Calculated properties

titanium dioxide(B) in C2/m was studied in rSCAN, where its computed energy gap equals 3.3 eV. In the lab, it shows a band gap of 3.0 eV (TiO2 (B), n-type). K₃NaTe₂O₆ in P3̄ (-3.6% biaxial strain in the (0001) plane, other dimensions held) was studied in HSE, where its computed energy gap equals 4.7 eV. Within optB88-vdW, HfSnS₄ in P3̄m1 (-0.8% uniaxial strain along [11-20]) is found to have a computed energy gap of 1.1 eV. Within PBE+D3(BJ), PbZnSSe in P3m1 (-0.75% uniaxial strain along [1-100]) is found to have a computed energy gap of 0.3 eV. PbZrO₂Se in P4mm was studied in DFT-LDA, where its computed energy gap equals 1.9 eV. Be3ZnO4 in Amm2 was studied in PBE0@PBE, where its computed energy gap equals 6.3 eV. SnSi₄Ge₅ in I4̄ was studied in DFT-LDA, where its computed energy gap equals 0.5 eV. phenacite-type germanium nitride (+3% uniaxial strain along [0001], other dimensions held) was studied in PBEsol0, where its computed energy gap equals 3.9 eV.